Simulation summary

reaction H2* + Cl* → HCl* + H* on Al-terminated θ-CuAl2(001) precovered with 9.6 Cl per nm², slab cell with a surface area of 1.46 nm² | harmonic transition-state theory on r2SCAN+rVV10//rev-vdW-DF2 (remark: the same calculation in rev-vdW-DF2 missed its lab check on clean surfaces' barriers; the surface itself rearranges; an adsorbed state may be short-lived; the layer has a lower arrangement that the search missed; the barrier may be too high, as the path starts above the reactants' lowest state; may include a further rebuilding of the surface) | log10(kf/s⁻¹) at 200 °C, per site at unit coverages -4.6 | log10(kf/s⁻¹) at 300 °C, per site at unit coverages -2.2 | log10(kf/s⁻¹) at 400 °C, per site at unit coverages -0.5
(101) surface of α-cristobalite SiO2 with a single-silanol density of 4.9 nm⁻², C atom (in C12H15HfS; bonded to 3 H and C; one of 2 alike) of the adsorbed product of the step O-Hf(MeCp)2(OMe)* + H2S → O-Hf(MeCp)2(SH)* + MeOH (earlier: Hf(MeCp)2Me(OMe) binds at O-H and loses Me as CH4), adsorption density 0.61 nm⁻² | r2SCAN ΔSCF on r2SCAN+rVV10 geometries (remark: its lab check passed, but had no case like this; the product may have lower forms) | C 1s core-level binding energy (CLBE, from the surface's pre-adsorption vacuum level, aligned to one measured peak) 290.32 eV
Al-Re compound Al6Re (No. 63), (111) single crystal, transport along [1-10], fully diffuse surface scattering (p = 0) | r2SCAN + a Boltzmann size-effect model (remark: not checked against measurements; its bulk resistivity comes from a calculation that missed its lab check) | 295 K resistivity of a square nanowire, 5 nm × 5 nm cross-section 157 micro-ohm cm | 295 K resistivity of a square nanowire, 10 nm × 10 nm cross-section 109 micro-ohm cm | 295 K resistivity of a square nanowire, 20 nm × 20 nm cross-section 86.1 micro-ohm cm
the reaction SiHCl2* → SiHCl* + Cl* on Si-terminated NbSi2(10-12) | r2SCAN+rVV10//rev-vdW-DF2 (remark: the same calculation in rev-vdW-DF2 missed its lab check) | barrier height from the adsorbed reactant to the transition state 0.17 eV
a shorted capacitor of polar (Pca21) Hf0.5Zr0.5O2 (001) between W(110) electrodes, 8 cation planes thick, ordered alloy, bcc W strained to fit the film, abrupt single-domain model, polarization counted from cubic fluorite, with W in place of all the outermost cations and 1 O added for each outermost cation at its top interface, polarized toward the top interface, at the interface that the polarization points away from | r2SCAN+rVV10 (remark: not checked against measurements) | 2D density of O(film)···W(electrode) close contacts 18.9 per nm² | shortest O(film)–W(electrode) distance 2.07 Å | mean interfacial bond length between film O and electrode W 2.18 Å | 2D density of Zr(film)···W(electrode) close contacts 13.9 per nm² | shortest Zr(film)–W(electrode) distance 2.94 Å | mean interfacial bond length between film Zr and electrode W 3.40 Å
ligand dissociation Rh(CH3NC(CH3)NCH2)(CO)2* → Rh(CO)2* + CH3NC(CH3)NCH2* on the (111) facet of Rh | rev-vdW-DF2 (remark: this method puts whole depositions too far uphill; a bond is so stretched that an adsorbate may be little more than its pieces; a ligand is bound by another atom than usual) | reaction energy at infinite separation of the adsorbed species -0.20 eV
amorphous Si3N4 with surface densities of 4.3 NH2 and 4.3 NH per nm², reaction N-H* + Ru(dmpd)2 → N-Ru(dmpd)* + Hdmpd (Ru(dmpd)2 = bis(2,4-dimethylpentadienyl)ruthenium) at a full inhibitor layer of acetylacetone (enol) (bound by Hacac + NH2* → C5H7O2* + NH3; 3.4 per nm²), less one molecule per cell,, in-plane cell area 1.16 nm² | r2SCAN+rVV10 (remark: one patch of a glass that a learned potential made; the slab has a lower form) | Bader charge on the reacting N atom in the transition state -1.73 e | Bader charge on the reacting H atom in the transition state 0.22 e | Bader charge on the reacting Ru atom in the transition state 0.83 e | Bader charge on the reacting C atom in the transition state -0.18 e
Al interstitial in a-SiBCN with 8% H, defect charge +1, ensemble average over cells | HSE06 on r2SCAN geometries (remark: not checked against measurements; the glass is a bond-switching model; the guest binds to a flaw of the glass in some cells; a lower path may be missing) | barrier for 10 Å migration out of its deepest site 5.05 eV
aluminium antimonide (AlSb) (No. 216), P incorporated on the Sb sublattice | r2SCAN+rVV10 | Bader charge of the P atom in charge state 0 -2.14 e
gaseous Ir(CO)3(NO)⁻, doublet, anion of: tricarbonyl(nitrosyl)iridium | ωB97X-D3(BJ) | Hirshfeld spin population on the nitrosyl ligand 1.00
non-crystalline In-Zn oxide of metal composition In:Zn = 1:1, O atom (neighbours Zn at 1.96 Å (which has 4 O), In at 2.08 Å (6 O), In at 2.17 Å (5 O), Zn at 2.31 Å (5 O); 2.68 Å from the defect) at an O vacancy (charge 0; the missing O was bonded to 2 In and 1 Zn; nearest metals In at 1.7 Å, Zn at 1.7 Å, In at 1.8 Å, Zn at 3.4 Å and Zn at 3.5 Å) | DFT (r2SCAN) (remark: not checked against measurements; a learned potential made the glass; with the core hole its sign may differ) | initial-state chemical shift of the O 1s binding energy from its mean in the defect-free film -0.17 eV | O 1s binding energy shift in the initial-state approximation, relative to the same atom without the defect 0.23 eV
InGaZnO4 (P2/m), N on O's site next to a vacancy of O, with its cations ordered, on the O site with 2 Ga + 2 Zn neighbours at a mean 2.03 Å and the O site with 3 In + 1 Zn neighbours at a mean 2.12 Å, net spin 1 μB at charge +2 and 0 μB at charge +1, in a metastable form at charge +1 | r2SCAN + one-dimensional multiphonon theory with HSE06 coupling (remark: the pair isn't bound at some charges; such values missed their lab check badly, and real capture can be far faster) | σn(T = 300 K) for direct multiphonon capture of an electron at a defect of charge +2 9.3e-14 cm² | hole-capture cross section of the +1 charge state at 300 K, direct multiphonon process 2.5e-19 cm²